Computed values

With HSE, we obtain for a complex of a substitutional N impurity at the O site and a substitutional N impurity at the O site in α-quartz SiO2 (charge -1, spin 1/2, about C1 symmetry, nucleus: O with 2 Si at 1.60 to 1.64 Å, 5.05 Å from the atom with the most spin) (remark: HSE06, which gave the structure, may spread the hole too far) a ¹⁷O principal hyperfine coupling constant (smallest in magnitude) of -3.71 MHz, a ¹⁷O principal hyperfine coupling constant (middle by magnitude) of -3.87 MHz, a principal component of A(¹⁷O) with the largest absolute value of -6.74 MHz and a core contribution to the ¹⁷O Fermi contact term of 0.61 MHz.